Computed values

tetragonal BeHg4Se5 (I-4), -1% (001) biaxial strain
functional: vdW-DF2
softest optical mode frequency at q = 0 (negative if unstable): 17.76 cm^-1

monoclinic BaAgI2Br (C2)
functional: r2SCAN meta-GGA
softest optical mode frequency at q = 0 (negative if unstable): 14.30 cm^-1
average high-frequency dielectric constant: 3.839
isotropically averaged refractive index n(λ → ∞): 1.959

orthorhombic V5Sn (Cmmm)
functional: DFT (PBEsol)
softest optical mode frequency at q = 0 (negative if unstable): 126.2 cm^-1
e-ph coupling constant: 0.654
electron mean free path at 300 K: 2.259 nm

monoclinic SbTe5 (P2/m), +3% biaxial strain parallel to (001), zero out-of-plane strain
functional: HSE06 hybrid DFT
softest optical mode frequency at q = 0 (negative if unstable): -75.25 cm^-1

tetragonal LaMn2Ga2 (I4/mmm)
functional: r2SCAN meta-GGA
remark: not the ground state
softest optical mode frequency at q = 0 (negative if unstable): 108.6 cm^-1

rhombohedral La2LuAlO6 (R-3)
functional: r2SCAN meta-GGA
softest optical mode frequency at q = 0 (negative if unstable): 58.42 cm^-1

monoclinic SrSn2Br5Cl (Cm)
functional: DFT (PBEsol)
softest optical mode frequency at q = 0 (negative if unstable): 27.54 cm^-1
average high-frequency dielectric constant: 4.621
isotropically averaged refractive index n(λ → ∞): 2.150

tetragonal TaRh2Al (P4/mmm), with the lattice vectors of WRh2Al
functional: r2SCAN meta-GGA
softest optical mode frequency at q = 0 (negative if unstable): 139.3 cm^-1

monoclinic Mg2ZrO4 (C2/m)
functional: DFT-LDA
softest optical mode frequency at q = 0 (negative if unstable): 155.3 cm^-1

trigonal HfSSe (P3m1), under 1.5 GPa pressure
functional: PET-OMAD-S+D3(BJ) (machine-learned potential)
softest optical mode frequency at q = 0 (negative if unstable): 31.96 cm^-1

tetragonal BaTi2P2 (I4/mmm)
functional: PET-OMat-S (machine-learned potential)
softest optical mode frequency at q = 0 (negative if unstable): 91.00 cm^-1

MgSiPSb (I212121), on the lattice of MgSiPAs
functional: r2SCAN meta-GGA
softest optical mode frequency at q = 0 (negative if unstable): 52.79 cm^-1

hexagonal NiSn (P63/mmc), with the lattice vectors of PtSn
functional: DFT (PBEsol)
softest optical mode frequency at q = 0 (negative if unstable): 86.84 cm^-1

trigonal Cs6OTe2 (P-3m1)
functional: DFT (PBEsol)
softest optical mode frequency at q = 0 (negative if unstable): 18.89 cm^-1
average high-frequency dielectric constant: 4.660
isotropically averaged refractive index n(λ → ∞): 2.159
birefringence (n_e − n_o): 0.010

WMoPt2 (P4/mmm), on the lattice of WMoRh2
functional: SOGGA
softest optical mode frequency at q = 0 (negative if unstable): 112.5 cm^-1

rhombohedral Li7TaO6 (R3), -1.2% uniaxial deformation along [0001]
functional: r2SCAN meta-GGA
softest optical mode frequency at q = 0 (negative if unstable): 186.4 cm^-1
average high-frequency dielectric constant: 3.237
isotropically averaged refractive index n(λ → ∞): 1.799
birefringence (n_e − n_o): 0.030